First-principles data

[r2SCAN+U] monoclinic Cu2O3V [C2/m, no. 12]: formation energy = -1.47 eV per atom
[DFT (r2SCAN)] tetragonal FeMgSc2 [I4/mmm, no. 139]: formation energy = 0.10 eV per atom
[DFT (r2SCAN)] orthorhombic Ca3CoO4 [Pmmm, no. 47]: formation energy = -2.67 eV per atom
[DFT (r2SCAN)] tetragonal Cu2O2Ra [I41/amd, no. 141]: formation energy = -1.42 eV per atom
[DFT (r2SCAN)] orthorhombic NbO4Pd [Imm2, no. 44]: formation energy = -1.72 eV per atom
[r2SCAN+rVV10] YF3 [Cmcm]: formation energy = -4.51 eV per atom [measured: YF3 (Pnma): formation enthalpy = -1718.8 kJ/mol (298 K)]
[r2SCAN+rVV10] monoclinic AgCu2P2 [P21/c, no. 14]: formation energy = 0.01 eV per atom
[hybrid DFT (HSE06)] monoclinic Al2O7V2 [C2/c, no. 15]: formation energy = -2.78 eV per atom
[DFT (r2SCAN)] Co2IrSn [P21/m]: formation energy = 0.10 eV per atom
[DFT (r2SCAN)] hexagonal O6PdSc2Sr [P63/mcm, no. 193]: formation energy = -2.71 eV per atom
[DFT (r2SCAN)] LiBaH3 [Pm-3m]: formation energy = -0.63 eV per atom
[DFT (r2SCAN)] RuWO4 [P-421m]: formation energy = -1.76 eV per atom
[r2SCAN+rVV10] MnAuNbS4 [Imma]: formation energy = -0.78 eV per atom
[DFT (r2SCAN)] Ti2MnFe3 [R-3m]: formation energy = -0.20 eV per atom
[r2SCAN+U] rhombohedral CoFeNi3O8Ru [R3m, no. 160]: formation energy = -1.33 eV per atom
[DFT (r2SCAN)] monoclinic Ge2N5TiZr [P21/m, no. 11]: formation energy = -0.91 eV per atom
[r2SCAN+rVV10] tetragonal KMgP [P4/nmm, no. 129]: formation energy = -0.82 eV per atom
[r2SCAN+rVV10] orthorhombic BrHMn3Te2 [P2221, no. 17]: formation energy = -0.51 eV per atom
[r2SCAN+rVV10] Pd4Ag2Hg8Cd4S3 [P-4m2]: formation energy = -0.25 eV per atom
[DFT (r2SCAN)] orthorhombic Gd2MgO4 [Pnma, no. 62]: formation energy = -3.41 eV per atom
[r2SCAN+U] tetragonal MnO4Sn [I41md, no. 109]: formation energy = -1.84 eV per atom
[r2SCAN+rVV10] monoclinic CrNbRuSe6 [C2/m, no. 12]: formation energy = -0.69 eV per atom
[DFT (r2SCAN)] rhombohedral C5Mn2V4 [R-3m, no. 166]: formation energy = -0.41 eV per atom
[vdW-DF-cx] rhombohedral GeTe [R3m, no. 160]: formation energy = -0.02 eV per atom [measured: GeTe (trigonal, R3m): formation enthalpy = -48.5 kJ/mol (298 K)]
[r2SCAN+U] rhombohedral CdMg4NiO7Zn [R3m, no. 160]: formation energy = -2.31 eV per atom
[r2SCAN+rVV10] rhombohedral Se5Zr3 [R-3m, no. 166]: formation energy = -1.50 eV per atom
[r2SCAN+rVV10] orthorhombic Pd2Se4Ta [Pnma, no. 62]: formation energy = -0.63 eV per atom
[r2SCAN+U] rhombohedral FeMoO3 [R-3, no. 148]: formation energy = -1.81 eV per atom
[DFT (r2SCAN)] hexagonal Fe3LuScV [P63mc, no. 186]: formation energy = -0.08 eV per atom
[r2SCAN+rVV10] triclinic La2PdS5 [P-1, no. 2]: formation energy = -1.58 eV per atom
[r2SCAN+U] NiPdF4 [P21/c]: formation energy = -1.85 eV per atom
[r2SCAN+rVV10] monoclinic F8RuZr [P2/m, no. 10]: formation energy = -2.99 eV per atom